Calculated properties

r2SCAN on r2SCAN+rVV10 geometries gives a surface O atom (bonded to 3 Hf, and to Hf of the adsorbate; 1.3 Å below the adsorbate-free surface's top heavy atom) beside the adsorbed product of the step Hf(NMe2)3* → Hf(NMe2)2* + NMe2* (earlier: Hf(NMe2)4 dissociates at its bond to NMe2) on clean monoclinic HfO₂(1̄11) slab (coverage 0.76 per nm²) (remark: the product may have lower forms) a ground-state Bader charge of O of -1.33 e and a q_Bader(O) with the core hole (hole charge included) of -0.82 e.
r2SCAN on r2SCAN+rVV10 geometries gives a surface O atom (bonded to H and Zn, and to Al of the adsorbate; donating an H bond to O; level with the adsorbate-free surface's top heavy atom) beside the adsorbed product of the step O-H* + AlMe3 → O-AlMe2* + CH4 on hydroxylated wurtzite ZnO(101̄0) with 3.0 terminal OH, 3.0 bridging OH and 3.0 H₂O per nm² (coverage 0.75 per nm²) (remark: the product may have lower forms) a ground-state Bader charge of O of -1.46 e and a q_Bader(O) with the core hole (hole charge included) of -0.94 e.
r2SCAN meta-GGA gives aluminum at the lanthanum position neighboring germanium at the lanthanum position in hexagonal lanthanum oxide (charge -1, atom: O with 1 Al at 1.83 Å, 1 Ge at 1.98 Å and 2 La at 2.57 Å, 1.8 Å from the defect) a ground-state Bader charge of O of -1.49 e and a shift in the QTAIM atomic charge of O from its value in the defect-free crystal of -0.12 e.
r2SCAN meta-GGA gives carbon at the oxygen position neighboring gallium at the zirconium position in monoclinic zirconia (P2₁/c, no. 14) (charge +1, on the O site with 3 Zr at 2.05 to 2.16 Å) a mean QTAIM charge q(O) of 2 atoms 3.1 Å from the centre of the defect of -1.33 e, a net Bader charge of one oxygen atom located 3.4 Å from the centre of the defect of -1.35 e, a mean QTAIM charge q(O) of 2 atoms 3.7 Å from the centre of the defect of -1.32 e, a net Bader charge of one zirconium atom located 3.8 Å from the centre of the defect of 2.68 e, a net Bader charge of one oxygen atom located 4.0 Å from the centre of the defect of -1.36 e and a net Bader charge of one zirconium atom located 4.0 Å from the centre of the defect of 2.67 e.
r2SCAN on r2SCAN+rVV10 geometries predicts that a surface O atom (bonded to H and Ti, and to Zr of the adsorbate; 0.4 Å above the adsorbate-free surface's top heavy atom) beside intact adsorbed ZrCl4 on hydroxyl-covered anatase TiO₂(001) with a terminal OH density of 4.7 × 10¹⁴ cm⁻² (coverage 0.78 per nm²) (remark: the real surface's full reconstruction is left out) has a ground-state Bader charge of O of -1.27 e and a q_Bader(O) with the core hole (hole charge included) of -0.80 e.
r2SCAN meta-GGA gives magnesium at the aluminum position neighboring a vacant oxygen site in rhombohedral lanthanum aluminate (charge -1, atom: O with 1 Al at 1.85 Å, 1 Mg at 2.01 Å and 4 La at 2.48 to 2.84 Å, 2.0 Å from the defect) (remark: the vacancy's electrons may be shared out unevenly) a ground-state Bader charge of O of -1.52 e and a shift in the QTAIM atomic charge of O from its value in the defect-free crystal of 0.03 e.
r2SCAN on r2SCAN+rVV10 geometries gives a surface O atom (bonded to Si, and to V of the adsorbate; 0.3 Å below the adsorbate-free surface's top heavy atom) beside the adsorbed product of the step O-V(NMe2)3* + H2O → O-V(NMe2)2(OH)* + HNMe2 (earlier: V(NMe2)4 binds at O-H and loses NMe2 as HNMe2) on α-cristobalite SiO2(101) with 4.9 single silanols per nm² (coverage 0.61 per nm²) (remark: the product may have lower forms) a ground-state Bader charge of O of -1.42 e and a q_Bader(O) with the core hole (hole charge included) of -0.83 e.
r2SCAN on r2SCAN+rVV10 geometries gives a surface O atom (bonded to H and 2 Al, and to Mg of the adsorbate; level with the adsorbate-free surface's top heavy atom; one of 3 alike) beside intact adsorbed Mg(EtCp)2 on surface-hydroxylated (0001) α-Al₂O₃ (areal density of bridging OH = 15.3 nm⁻²) (coverage 0.73 per nm²) (remark: partly dissociated, with a bond stretched by over 18%) a ground-state Bader charge of O of -1.49 e, a q_Bader(O) with the core hole (hole charge included) of -0.94 e and a highest minus lowest initial-state O 1s core-level shift (CLS) among like atoms of 0.31 eV.